DFT results

orpiment (As2S3) (P21/c)
functional: r2SCAN
electron density-of-states effective mass: 3.55 m_0
valence-band DOS effective mass: 2.08 m_0
minimum energy separation to the next conduction band for states near the CBM: 0.00 eV
effective electron mass mn* in the direction of lowest mass: 1.10 m_0
m*e along the heaviest axis: 2.09 m_0
magnitude of the exchange splitting of the conduction band edge: 0.00 eV

Al1 Ca2 Li1 Mg12 Ni4 O20 (Cm)
functional: r²SCAN+U+rVV10, without spin-orbit coupling, at 300 K
electron density-of-states effective mass: 3.39 m_0
valence-band DOS effective mass: 4.29 m_0